{"compound": "HfZr", "space_group": "P-6m2, hexagonal", "system": "(11-20) face, 6.4-Å-thick slab", "method": "PBE", "mean nearest-neighbour (NN) spacing [Å]": 3.019, "film thickness measured between the outermost atomic centers [Å]": 4.527, "closest atom–atom distance [Å]": 3.018}
{"compound": "BeCd3S2Se2", "space_group": "Cmm2, orthorhombic", "system": "neutral Be_i defect, calculated in a cell of 32 atoms", "method": "r2SCAN", "largest atomic shift in the host crystal [Å]": 2.812}
{"compound": "IPZn2", "space_group": "R3m, rhombohedral", "system": "two-dimensional crystal, 4 layers thick", "method": "PBE+D3(BJ)", "hole effective mass (harmonic mean over directions) [m_e]": 0.177}
{"compound": "Ge3Si5W4", "space_group": "Amm2, orthorhombic", "system": "Al_Ge defect (site 2 of 3), 1/6 substitution", "method": "LDA", "remark": "doubtful: it includes the strain energy of another functional's geometry", "substitution energy E_sub [eV]": -0.55}
{"compound": "Pb4Se5Sn", "space_group": "I4/mmm, tetragonal", "system": "(100) face, 4.3-Å-thick slab", "method": "PBEsol", "electron affinity χ [eV]": 3.37}
{"compound": "rutile F2Mg", "system": "(110) face, 13.1-Å-thick slab", "method": "LDA", "electron affinity χ [eV]": 3.42}
{"compound": "AuCu2Sn", "space_group": "Cmcm", "system": "(010) surface, 9.6 Å film", "method": "PBEsol", "mean nearest-neighbour (NN) spacing [Å]": 2.645, "film thickness measured between the outermost atomic centers [Å]": 8.015, "closest atom–atom distance [Å]": 2.604}
{"compound": "Si2TaTi", "space_group": "P-6m2, hexagonal", "system": "Zr_Ti defect, Zr doping level: 25%", "method": "PBEsol", "electronic density of states near the Fermi level (within about 0.4 eV) [states/eV per atom]": 0.516}